DFT results

According to r2SCAN+rVV10, the band of the bend of CH bonded to two C and Zr (the 2nd highest in wavenumber of 6 such; one mode per cell) at the reacting site after the step O-SiMe3* + ZrCp(NMe2)3 → O-Zr(C5H5)(NMe2)2* + SiMe3(NMe2) (earlier: SiMe3(NMe2) binds at O-H and loses NMe2 as HNMe2) on (101) surface of α-cristobalite SiO2 with 4.9 Q³ silanols/nm² (computational cell 1.6 nm² in area) (remark: not checked against measurements; the product may have lower forms) has an IR intensity per cell with the field normal to the surface of 0.0 km/mol.